First-principles data

Within rev-vdW-DF2, the band of the rock of SiH2 bonded to Cl and Ge (one mode per cell) at the reacting site before the step SiH2Cl* → SiH* + HCl(g) (at two bonded surface atoms (Ge-SiH2Cl and Ge-H)) on H/Si(110) (H-capped everywhere but the reacting site) (1.3 nm² cell) is found to have a harmonic wavenumber of 466 cm-1.

Substitutional F on the O site next to substitutional Ge on the Si site in α-quartz silica (charge 0, C1 symmetry, local vibrational mode: the only one, mainly a stretch of Si-F, in a phonon gap) was studied in RPBE at r²SCAN's lattice (remark: its lab check passed, but had no case like this), where its harmonic wavenumber equals 916 cm-1.